Calculated properties

half-Heusler HfPtSn by B3PW91 => computed smallest direct gap 2.999 eV
rhombohedral SrCeH$_6$ [R$\bar{3}$m] by MACE-MPA-0 (machine-learned potential) => elastic constant C44 45.83 GPa
trigonal MoSiC$_2$ [P3m1], (0001)-plane biaxial strain: +0.8% by PET-OMat-S (machine-learned potential) => lowest optical phonon at the zone centre (negative if imaginary) 140.7 cm⁻¹
orthorhombic MgGeN$_2$, (001)-plane biaxial strain: +1% by GGA-PBEsol => hole mass (harmonic mean over directions) 0.552 m_e, energy relative to the unstrained cell 2.286 meV/atom, mean in-plane stress, positive in tension 3.209 GPa